We ran rev-vdW-DF2 on intermetallic V4Zn5 (I4/mmm) (remark: not checked against measurements) and found that its harmonic free energy of formation at 200 °C is -0.019 eV/atom, its harmonic free energy of formation at 300 °C is -0.013 eV/atom and its harmonic free energy of formation at 400 °C is -0.006 eV/atom.
We ran RPBE//rev-vdW-DF2 on the ruthenium boride Ru2B3 (P63/mmc) (remark: not checked against measurements) and found that its harmonic free energy of formation at 200 °C is -0.338 eV/atom, its harmonic free energy of formation at 300 °C is -0.338 eV/atom and its harmonic free energy of formation at 400 °C is -0.338 eV/atom.